r2SCAN+rVV10 run on ZrYLa2O (P4/mmm) finished: imaginary dielectric function ε2 (interband only) at 3 eV = 9.6, imaginary dielectric function ε2 (interband only) at 5 eV = 5.0
DFT-r2SCAN run on Mg3Zn3Ga8 (Immm) finished: imaginary dielectric function ε2 (interband only) at 3 eV = 16, imaginary dielectric function ε2 (interband only) at 5 eV = 2.7
DFT-r2SCAN run on Ir5RhW2 (Amm2) finished: imaginary dielectric function ε2 (interband only) at 0.5 eV = 54, imaginary dielectric function ε2 (interband only) at 0.75 eV = 45, imaginary dielectric function ε2 (interband only) at 1 eV = 37, imaginary dielectric function ε2 (interband only) at 1.25 eV = 32, imaginary dielectric function ε2 (interband only) at 1.5 eV = 29, imaginary dielectric function ε2 (interband only) at 2 eV = 32
DFT-r2SCAN run on CaCoGe2 (Cmcm) finished: imaginary dielectric function ε2 (interband only) at 0.5 eV = 51, imaginary dielectric function ε2 (interband only) at 0.75 eV = 38, imaginary dielectric function ε2 (interband only) at 1 eV = 27, imaginary dielectric function ε2 (interband only) at 1.25 eV = 20, imaginary dielectric function ε2 (interband only) at 1.5 eV = 17, imaginary dielectric function ε2 (interband only) at 2 eV = 9.3
DFT-r2SCAN run on Mg6ZnGa (I4/mmm) finished: imaginary dielectric function ε2 (interband only) at 3 eV = 3.7, imaginary dielectric function ε2 (interband only) at 5 eV = 0.95
DFT-r2SCAN run on Cu4IrSc5 (P4/mmm) finished: imaginary dielectric function ε2 (interband only) at 3 eV = 8.3, imaginary dielectric function ε2 (interband only) at 5 eV = 10
DFT-r2SCAN run on Ni3FeP2 (Ibam) finished: imaginary dielectric function ε2 (interband only) at 0.5 eV = 45, imaginary dielectric function ε2 (interband only) at 0.75 eV = 39, imaginary dielectric function ε2 (interband only) at 1 eV = 40, imaginary dielectric function ε2 (interband only) at 1.25 eV = 35, imaginary dielectric function ε2 (interband only) at 1.5 eV = 25, imaginary dielectric function ε2 (interband only) at 2 eV = 19
DFT-r2SCAN run on TaHfSi (I4/mmm) finished: imaginary dielectric function ε2 (interband only) at 3 eV = 14, imaginary dielectric function ε2 (interband only) at 5 eV = 11